r2SCAN run on AgAu9Mg2 [P4/mmm], neutral interstitial Ag (Ag_i), 48 atoms/cell finished: largest shift of a host atom = 0.514 Å
PBEsol+DMFT run on C15 Co2Y, Ca at the Y position (Ca_Y), substitution level 1/8 finished: largest lasting moment of a d shell in the paramagnet = 0.469 μB, largest instantaneous moment of a d shell = 1.527 μB
r2SCAN+rVV10 run on MnTeMoO6, neutral Mo vacancy in a sheet, 36-atom cell (remark: doubtful) finished: electron affinity = 5.2 eV
PBEsol run on copper(III) fluoride [Im-3], neutral interstitial Cu (Cu_i), 32 atoms/cell finished: density of states within about 0.4 eV of the Fermi level = 0.486 states/eV per atom
HSE06 run on AsBiIr2S2 [P21] finished: computed band gap = 1.7 eV
HSE06 run on Cr4Mo [I4/m], (100) slab, t_film = 9.7 Å finished: work function = 4.3 eV
MACE-MPA-0 (machine-learned potential) run on Ba3Cu2O5S2Sc2 [I4/mmm], neutral Sc-on-Cu antisite defect (Sc_Cu), pure-element reservoirs, 28-atom supercell finished: defect formation energy = -1.1 eV
r2SCAN+D3(BJ)-ATM run on rocksalt gallium nitride [Fm-3m], Ru at the Ga position (Ru_Ga), substitution level 1/16 (remark: doubtful: the run may have ended in a false, metastable or unconverged electronic or spin state) finished: computed gap between filled and empty levels = 0.000 eV
BEEF-vdW run on LiTe2Ti [P-3m1], (11-20) slab, t_film = 9.7 Å finished: density of states within about 0.2 eV of the Fermi level = 0.408 states/eV per atom, spin polarisation near the Fermi level = 59.20 %, largest spin moment on one atom = 0.882 μB
HSE06 run on Ge3Nb4Ti [I4/mcm], (101) slab, t_film = 11.2 Å finished: work function = 4.1 eV
HSE06 run on cadmium hafnate [R-3] finished: onset of strong absorption (10 per μm) = 5.607 eV, reflectance at 589 nm = 10.23 %, refractive index at 589 nm = 1.940, extinction coefficient at 589 nm = 0.000, refractive index at 193 nm = 2.413, extinction coefficient at 193 nm = 0.330
r2SCAN+SOC run on Sc5Si3 [P63/mcm], Zr at the Sc position (Zr_Sc) (8-fold site), substitution level 1/30 finished: density of states within about 0.4 eV of the Fermi level = 0.619 states/eV per atom
rMS-RPBEl run on Pd3S4 [Fd-3m], neutral S-on-Pd antisite defect (S_Pd) (6-fold site), 56 atoms/cell finished: density of states within about 0.4 eV of the Fermi level = 0.429 states/eV per atom
r2SCAN run on F13KSb4 [I-4], neutral F vacancy (V_F) (site 3 of 4), 36 atoms/cell finished: net spin moment of the cell = 1 μB, largest spin moment on one atom = 0.141 μB
r2SCAN run on In3N2P [Cc], neutral P interstitial, 36-atom cell, from the pure elements finished: defect formation energy = 2.9 eV
HSE06 run on B2GeMg2Rh5 [P4/mbm], Ga at the Ge position (Ga_Ge), substitution level 1/4 finished: density of states within about 0.4 eV of the Fermi level = 0.160 states/eV per atom
r2SCAN run on Nb2Ni [P4/nmm] finished: volume = 16 Å³ per atom
r2SCAN run on Mg3ZnGa4 [Immm], (100) surface, 6.0 Å film finished: work function = 3.4 eV
PET-OMat-S (machine-learned potential) run on Ba4I2PdSe [P2/m], neutral Pd vacancy (V_Pd), pure-element reservoirs, 32-atom supercell finished: defect formation energy = 1.5 eV
LDA run on CuNi4Pt5 [P4/mmm], Ga at the Pt position (Ga_Pt) (site 1 of 3), 20% Ga doping finished: density of states within about 0.4 eV of the Fermi level = 1.178 states/eV per atom, spin polarisation near the Fermi level = -18.40 %, net spin moment of the cell = 2.102 μB, largest spin moment on one atom = 0.611 μB
r2SCAN run on lanthanum diselenide [Pma2], Sb at the Se position (Sb_Se) (site 4 of 4), substitution level 1/16 finished: lattice constant a = 8.525 Å, lattice constant b = 4.266 Å, lattice constant c = 8.741 Å, mean distance from the doped site to its 2 nearest neighbours = 2.667 Å, change in volume per atom = 0.752 %
r2SCAN run on AlNi9Ta2 [P4/mmm], neutral Ta vacancy (V_Ta), 48 atoms/cell finished: density of states within about 0.4 eV of the Fermi level = 0.364 states/eV per atom
HSE06 run on AlSr2Zn7 [P-4m2], neutral interstitial Al (Al_i), pure-element reservoirs, 30-atom supercell (remark: doubtful: it includes the strain energy of another functional's geometry) finished: defect formation energy = 1.4 eV
PBEsol run on CaCu2Au2Al8 [C2/m] finished: energy of formation = -0.3 eV per atom
PBEsol run on InLaOSe2 [P4/nmm], (100) slab, t_film = 8.2 Å finished: ionization potential = 4.6 eV
PBEsol run on Hf5Te4 [I4/m], (110) slab, t_film = 22.5 Å finished: surface energy = 0.6 J/m²
HSE06 run on HfMgPt14 [P4/mmm], neutral Pt vacancy (V_Pt) (site 4 of 5), 32 atoms/cell finished: density of states within about 0.4 eV of the Fermi level = 0.720 states/eV per atom
vdW-DF-C09 run on V7Cr [I4/mmm], (100) surface, 8.3 Å film finished: work function = 4.5 eV
HSE06 run on Mo8Cr [I4/mmm], (100) surface, 9.3 Å film (remark: doubtful: it includes the strain energy of another functional's geometry) finished: surface energy = 3.5 J/m²
HSE06 run on Br6Ge2Pb [R-3m], neutral Li interstitial (Li_i), 36 atoms/cell (remark: doubtful) finished: net spin moment of the cell = 0.500 μB, largest spin moment on one atom = 0.051 μB
r2SCAN+rVV10 run on FePt3 [P4/mmm], Na substituting for Fe, 1 in 8 finished: density of states within about 0.4 eV of the Fermi level = 0.700 states/eV per atom, spin polarisation near the Fermi level = -0.45 %, net spin moment of the cell = 5.145 μB, largest spin moment on one atom = 3.618 μB
r2SCAN run on Zr6FeCo5 [Cmmm], (010) surface, 20.0 Å film finished: surface energy = 2.0 J/m²